Computed values

We ran r2SCAN meta-GGA on N on As's site next to a vacancy of Ga in zinc-blende GaAs (F-43m) (charge -1, C3v symmetry) (remark: the ground state's spin is unsure; the cell may be too small) and found that its N–Ga separation averaged over 3 neighbours of the defect's nitrogen atom (64-site supercell, single-k-point sampling) is 1.934 Å and its total spin moment m_spin is 2 Bohr magnetons.